Computed values

At the r2SCAN ΔSCF on r2SCAN+rVV10 geometries level, a Ge atom (in C10H28GeO2SbSi2; bonded to 2 O and Sb, and to O of the surface) of the adsorbed product of the step O-Ge(OEt)3* + Sb(SiMe3)3 → O-Ge(OEt)2(Sb(SiMe3)2)* + SiMe3(OEt) (earlier: Ge(OEt)4 binds at O-H and loses OEt as EtOH) on α-cristobalite SiO2(101) with 4.9 single silanols per nm² (coverage 0.61 per nm²) (remark: not checked against measurements; a 3p hole stands in for the 3d one; the product may have lower forms; less sure, as electrons probably drifted into a level that the hole pulls down) shows a core-level Ge 3d5/2 binding-energy shift (relative to Ge bonded to 4 O in gaseous Ge(OEt)4) of -0.13 eV and a final-state (screening) part of the Ge 3d5/2 shift (relative to Ge bonded to 4 O in gaseous Ge(OEt)4) of -1.15 eV.